Task: estimate the r2SCAN+rVV10 result for Cs2PdICl3 in Amm2.
Answer: closest Pd–Cl contact distance 2.32 Å, closest Pd–I contact distance 2.60 Å and closest Cs–Cl contact distance 3.47 Å

Task: estimate the r2SCAN meta-GGA result for BiTaW2O10 in Amm2.
Answer: closest W–O contact distance 1.78 Å, closest Ta–O contact distance 1.91 Å and closest Bi–O contact distance 2.12 Å

Task: estimate the r2SCAN meta-GGA result for LaCe2Pd4Si4 in Immm.
Answer: closest Pd–Si contact distance 2.42 Å, dNN(Si–Si) 2.43 Å, closest Ce–Si contact distance 3.18 Å and closest La–Pd contact distance 3.22 Å

Q: What does r2SCAN+U give for CsCaNpCl6 in P-31c?
A: The closest Ca–Cl contact distance is 2.74 Å, the closest Np–Cl contact distance is 2.77 Å and the closest Cs–Cl contact distance is 3.51 Å.

Task: estimate the r2SCAN+rVV10 result for In2SnSe4 in C2/m.
Answer: closest In–Se contact distance 2.70 Å and closest Sn–Se contact distance 2.97 Å

Q: What does r2SCAN meta-GGA give for Pd4In3 in R-3?
A: The closest Pd–In contact distance is 2.73 Å and the dNN(Pd–Pd) is 2.80 Å.

Q: What does r2SCAN+rVV10 give for C8H10F3N3O3 in P-1?
A: The closest H–N contact distance is 1.02 Å, the closest C–H contact distance is 1.08 Å, the closest C–O contact distance is 1.24 Å, the closest C–N contact distance is 1.32 Å and the closest C–F contact distance is 1.34 Å.

Task: estimate the r2SCAN+rVV10 result for elpasolite Cs2KGdCl6.
Answer: closest Gd–Cl contact distance 2.64 Å, closest K–Cl contact distance 2.92 Å and closest Cs–Cl contact distance 3.94 Å

Task: estimate the r2SCAN meta-GGA result for MnZn2Ga in P4/mmm.
Answer: closest Mn–Ga contact distance 2.67 Å and dNN(Zn–Zn) 2.67 Å

Q: What does r2SCAN meta-GGA give for CsIrO4 in C2/c?
A: The closest Ir–O contact distance is 1.75 Å and the closest Cs–O contact distance is 3.05 Å.

Task: estimate the r2SCAN+U result for BaErMn2O5 in P4/nmm.
Answer: closest Mn–O contact distance 1.94 Å, closest Er–O contact distance 2.39 Å and closest Ba–O contact distance 2.77 Å

Task: estimate the r2SCAN meta-GGA result for Co3Al in Pmmn.
Answer: dNN(Co–Co) 2.42 Å and closest Co–Al contact distance 2.46 Å

Task: estimate the r2SCAN+rVV10 result for Cs3AsS4 in I-43m.
Answer: closest As–S contact distance 2.19 Å and closest Cs–S contact distance 3.38 Å

Task: estimate the r2SCAN+rVV10 result for RbPbBi in Imm2.
Answer: closest Pb–Bi contact distance 3.18 Å and closest Rb–Bi contact distance 3.94 Å

Task: estimate the r2SCAN meta-GGA result for AlB2-type LuB2 in P6/mmm.
Answer: dNN(B–B) 1.86 Å and closest Lu–B contact distance 2.62 Å

Q: What does r2SCAN meta-GGA give for AgCrSnS3 in Cmcm?
A: The closest Cr–S contact distance is 2.42 Å, the closest Ag–S contact distance is 2.45 Å and the closest Sn–S contact distance is 2.57 Å.

Q: What does r2SCAN+rVV10 give for Rb2KTl3Br6 in C2/m?
A: The closest K–Br contact distance is 3.26 Å, the closest Tl–Br contact distance is 3.29 Å and the closest Rb–Br contact distance is 3.37 Å.

Task: estimate the r2SCAN+U result for Fe4(OH)12·H2O in P1.
Answer: closest O–H contact distance 0.96 Å and closest Fe–O contact distance 2.00 Å

Task: estimate the r2SCAN meta-GGA result for Ca7MnN6 in Pbcn.
Answer: closest Mn–N contact distance 1.84 Å and closest Ca–N contact distance 2.32 Å

Task: estimate the r2SCAN meta-GGA result for BaAg2F8 in I-4.
Answer: closest Ag–F contact distance 1.90 Å and closest Ba–F contact distance 2.56 Å

Q: What does r2SCAN+rVV10 give for C19H18N2 in P-1?
A: The closest C–H contact distance is 1.08 Å, the closest C–N contact distance is 1.28 Å and the dNN(C–C) is 1.37 Å.

Q: What does r2SCAN+rVV10 give for CsRbLi4Sb2 in Pmm2?
A: The dNN(Li–Li) is 2.79 Å, the closest Li–Sb contact distance is 2.79 Å, the closest Rb–Li contact distance is 3.58 Å and the closest Cs–Li contact distance is 3.59 Å.

Task: estimate the r2SCAN meta-GGA result for Ba3Pd2Zn4 in C2/m.
Answer: closest Pd–Zn contact distance 2.58 Å, closest Ba–Zn contact distance 3.42 Å and closest Ba–Pd contact distance 3.45 Å

Q: What does r2SCAN meta-GGA give for LaIrIn3 in Pnma?
A: The closest Ir–In contact distance is 2.66 Å and the closest La–Ir contact distance is 3.25 Å.

Q: What does r2SCAN+rVV10 give for C7H5Cl2NO in Cc?
A: The closest H–N contact distance is 1.03 Å, the closest C–H contact distance is 1.08 Å, the closest C–O contact distance is 1.23 Å, the closest C–N contact distance is 1.34 Å, the dNN(C–C) is 1.38 Å and the closest C–Cl contact distance is 1.73 Å.

Task: estimate the r2SCAN meta-GGA result for Mg3Pd2Si in C2/m.
Answer: closest Pd–Si contact distance 2.42 Å and closest Mg–Pd contact distance 2.69 Å

Task: estimate the r2SCAN+rVV10 result for PaHI2 in P63/mmc.
Answer: closest Pa–H contact distance 2.30 Å and closest Pa–I contact distance 3.21 Å

Q: What does r2SCAN+rVV10 give for C11H15NO in P-1?
A: The closest H–N contact distance is 1.02 Å, the closest C–H contact distance is 1.08 Å, the closest C–O contact distance is 1.24 Å and the dNN(C–C) is 1.39 Å.

Task: estimate the r2SCAN meta-GGA result for AgIn4F12 in I4/mmm.
Answer: closest In–F contact distance 2.09 Å and closest Ag–F contact distance 2.61 Å

Task: estimate the r2SCAN meta-GGA result for ZnGa3Al2 in P-1.
Answer: closest Ga–Al contact distance 2.71 Å and closest Zn–Ga contact distance 2.71 Å

Task: estimate the r2SCAN meta-GGA result for Ca4Ni in Ibam.
Answer: closest Ca–Ni contact distance 2.92 Å

Q: What does r2SCAN+rVV10 give for C14H17NO2 in P21?
A: The closest C–H contact distance is 1.08 Å, the closest C–O contact distance is 1.23 Å, the closest C–N contact distance is 1.36 Å and the dNN(C–C) is 1.39 Å.